Calculated properties

r²SCAN on HSE06 geometries gives a Rh(Hf) center in ZrHfO₄ in Pc (polar orthorhombic phase, Hf and Zr in alternate (001) planes, charge 0, spin 1/2, about C1 symmetry, nucleus: Rh with 6 O at 1.94 to 2.09 Å, part of the defect and with the most spin) (remark: transition-metal guests' couplings missed their lab check; the orbital term is left out, and may be large) an isotropic hyperfine constant a_iso of rhodium-103 of 43.5 MHz and an anisotropic ¹⁰³Rh hyperfine constant b (A∥ = a + 2b) of 20.2 MHz. harmonic transition-state theory on optB88-vdW//rev-vdW-DF2 predicts that the SiF₃N(CH₃)₂* → SiF₂N(CH₃)₂* + F* step on ZrSi₂(021) with Si termination and axes c < a < b (remark: the same calculation in rev-vdW-DF2 missed its lab check on barriers) has a log10 k_fwd (s⁻¹) at 200 °C of 7.9, a log10 k_fwd (s⁻¹) at 300 °C of 8.7, a log10 k_fwd (s⁻¹) at 400 °C of 9.2, a common logarithm of the rate constant of the back reaction in s⁻¹ per site, at 300 °C and unit coverages of 3.0 and a common logarithm of the reaction probability per molecule striking the surface from the gas at 300 °C of -3.0. GGA-PBEsol predicts that Si-substituted Pca2₁ Hf₀.₇₅Zr₀.₂₅O₂, 6.25% of cation sites (stress-free, one quasi-random Hf23Zr7Si2O64 cell, single domain, axis 1 the long one and 3 along the polarization as counted from fluorite) (remark: not checked against measurements) has a piezoelectric strain coefficient d33,f of a laterally clamped film, along c of -5.42 pm/V. GGA-PBEsol predicts that Nb diffusion in Cu (bulk) (remark: the same calculation in r2SCAN missed its lab check) has a vacancy-mediated migration barrier of substitutional Nb on Cu sites, as an Nb–vacancy pair of 0.71 eV. r²SCAN predicts that a Heᵢ center in NiSi₂ in Fm3̄m (most stable site, He next to 8 Si and 6 Ni) (remark: rough, from a coarse k-mesh) has a trace of the relaxation volume tensor of 4.3 Å³. r²SCAN+rVV10 gives Sr on Hf's site in 1T-HfS2 in P-3m1 a distance between Sr and its nearest neighbor S in the +2 charge state of 2.97 Å, a distance of the Sr atom from the lattice site, charge +2 of 2.13 Å, a distance between Sr and its nearest neighbor S in the 0 charge state of 2.75 Å, a distance of the Sr atom from the lattice site, charge 0 of 1.39 Å, a distance between Sr and its nearest neighbor S in the -2 charge state of 2.78 Å and a distance of the Sr atom from the lattice site, charge -2 of 0.05 Å. LAK with a full core hole on r²SCAN geometries gives an O atom (neighbours Zn at 1.98 Å (which has 4 O), Zn at 2.01 Å (4 O), Zn at 2.02 Å (4 O), Zn at 2.14 Å (4 O), Zn at 2.24 Å (4 O); 2.37 Å from the defect) at an O vacancy (charge +2; the missing O was bonded to 4 Zn; nearest metals Zn at 1.7 Å, Zn at 2.4 Å, Zn at 2.7 Å, Zn at 2.9 Å and In at 3.1 Å) in amorphous In-Zn oxide (In:Zn = 1:5) (1 eV broadening, energy scale calibrated to ZnO's measured peak) (remark: not checked against measurements; a learned potential made the glass; includes a lasting rearrangement of the glass) a σ_peak (O K-edge absorption, 1st of 2 peaks) of 1.20 Mb and an O K-edge absorption cross section at the 2nd of 2 peaks of 0.45 Mb. r²SCAN+rVV10 gives monolayer AlGaSe₃ in the α-In₂Se₃ structure with atomic sequence Se–Al–Se–Ga–Se from bottom to top (the polar form is the one with its fourfold metal below, in a form with sixfold metals and the middle anion centred (AbCaB), on the polar form's lattice) (remark: not checked against measurements) a total energy referenced to the polar state of 224.32 meV per 5-atom cell. HSE predicts that interstitial Au in stibnite Sb2S3 in Pnma (remark: a lower state may be missing; spin-orbit coupling matters here, and is left out; less sure for a partly filled d or f shell; a charge may not be stable; this method missed its lab check) has an ε(3+/+) − Ev of 0.20 eV and an Ec − ε(3+/+) of 1.63 eV. HSE06 on r²SCAN+rVV10 geometries predicts that the tetragonal (P42/nmc) phase of HfO₂ doped with Er on 6.25% of cation sites, with 1.56% of the O sites vacant for charge compensation (clamped to the polar phase's (111) plane at -2% biaxial strain, in its own lowest orientation, one quasi-random Hf30Er2O63 cell) (remark: not checked against measurements; the tetragonal cell is distorted, and is tetragonal only on average; 4f levels left out) has a calculated bandgap energy (counting any defect levels) of 6.0 eV. B3LYP-D4/C-PCM predicts that the first transition state in water of acid In-P bond hydrolysis in In(OH)₂(H₂O)-PH₂, cluster model of InP, with H₃O⁺ (no further explicit waters, etchant at 1 mol/L, hydrolysis; at this point: 2 H transfers) has a d(In–P) for the bond to the leaving group of 2.516 Å and a magnitude of the imaginary wavenumber of 1227 cm-1. r²SCAN+rVV10 predicts that a perovskite-type SrTiO₃/CaTiO₃ superlattice with (001) interfaces (1 and 3 cation planes in turn, stress-free, space group Pmc21) (remark: not checked against measurements) has an O contribution to the valence band maximum of 0.95 and a Ti weight at the conduction band minimum (CBM) of 0.94.